DFT results

Crystal  Functional  Remark  Result
amorphous silicon zirconium oxynitride (Zr/(Si+Zr) = 0.05, N/(N+O) = 0.59)  r2SCAN+rVV10  a learned potential made the glass  density (d) 2.927 g/cm3; elastic modulus 168 GPa; average cation CN 4.08; mean bond length 1.733 angstrom; formation energy relative to the pure elements -1.77 eV per atom
Zr0.61Y0.29Al0.1 glass  r2SCAN  a learned potential made the glass  density (d) 5.552 g/cm3; ⟨CN⟩ 12.1; mean bond length 3.280 angstrom; formation energy relative to the pure elements 0.0518 eV per atom
amorphous Ge13In8Se59Te20  r2SCAN+rVV10  a learned potential made the glass  density (d) 4.831 g/cm3; elastic modulus 18.2 GPa; ⟨CN⟩ 2.54; mean bond length 2.523 angstrom; formation energy relative to the pure elements -0.152 eV per atom
amorphous Si75Al25 oxide  r2SCAN+rVV10  a learned potential made the glass  density (d) 2.300 g/cm3; elastic modulus 70.9 GPa; average cation CN 4.00; mean bond length 1.648 angstrom; formation energy relative to the pure elements -2.99 eV per atom
amorphous Si0.63Mg0.22Zr0.15O1.78  r2SCAN+rVV10  a learned potential made the glass  density (d) 2.910 g/cm3; elastic modulus 80.9 GPa; average cation CN 4.38; mean bond length 1.806 angstrom; formation energy relative to the pure elements -3.06 eV per atom
amorphous In44Zn22Mg19Sn15 oxide  r2SCAN+rVV10  a learned potential made the glass  density (d) 6.049 g/cm3; elastic modulus 113 GPa; average cation CN 5.19; mean bond length 2.092 angstrom; formation energy relative to the pure elements -1.91 eV per atom
amorphous Sn0.43In0.26Al0.2Zn0.11O1.66  r2SCAN+rVV10  a learned potential made the glass  density (d) 6.037 g/cm3; elastic modulus 127 GPa; average cation CN 5.34; mean bond length 2.037 angstrom; formation energy relative to the pure elements -2.02 eV per atom
amorphous Ge0.68Si0.27La0.05O1.97  r2SCAN+rVV10  a learned potential made the glass  density (d) 3.438 g/cm3; elastic modulus 49.2 GPa; average cation CN 4.15; mean bond length 1.776 angstrom; formation energy relative to the pure elements -2.14 eV per atom
amorphous hafnium lanthanum aluminum zirconium oxynitride (La/(Hf+La+Al+Zr) = 0.31, Al/(Hf+La+Al+Zr) = 0.25, Zr/(Hf+La+Al+Zr) = 0.07, N/(N+O) = 0.22)  r2SCAN+rVV10  a learned potential made the glass  density (d) 6.857 g/cm3; elastic modulus 114 GPa; average cation CN 5.76; mean bond length 2.212 angstrom; formation energy relative to the pure elements -3.14 eV per atom
amorphous silicon scandium oxynitride (Sc/(Si+Sc) = 0.17, N/(N+O) = 0.25)  a learned potential  -  mass per unit volume 2.674 g/cm3; atomic density (N) 75.89 atoms/nm³; average cation coordination 4.227
amorphous In0.85W0.15Ox  r2SCAN+rVV10  a learned potential made the glass  density (d) 7.008 g/cm3; elastic modulus 101 GPa; average cation CN 5.67; mean bond length 2.122 angstrom; formation energy relative to the pure elements -1.89 eV per atom
Fe0.44Co0.18Cr0.08B0.3 glass  r2SCAN  a learned potential made the glass  density (d) 7.251 g/cm3; ⟨CN⟩ 12.0; mean bond length 2.400 angstrom; formation energy relative to the pure elements -0.00102 eV per atom
amorphous Sn0.69Al0.31O1.84  r2SCAN+rVV10  a learned potential made the glass  density (d) 5.857 g/cm3; elastic modulus 149 GPa; average cation CN 5.58; mean bond length 2.005 angstrom; formation energy relative to the pure elements -2.13 eV per atom
amorphous Hf0.71Si0.21Sc0.08O1.96  r2SCAN+rVV10  a learned potential made the glass  density (d) 7.545 g/cm3; elastic modulus 133 GPa; average cation CN 5.77; mean bond length 2.040 angstrom; formation energy relative to the pure elements -3.56 eV per atom
amorphous Sn0.15Ge0.27Se0.58  r2SCAN+rVV10  a learned potential made the glass  density (d) 4.836 g/cm3; elastic modulus 21.6 GPa; ⟨CN⟩ 2.80; mean bond length 2.533 angstrom; formation energy relative to the pure elements -0.250 eV per atom
amorphous Al50La20Sc15Si15 oxide  a learned potential  -  mass per unit volume 3.773 g/cm3; atomic density (N) 75.56 atoms/nm³; average cation coordination 5.046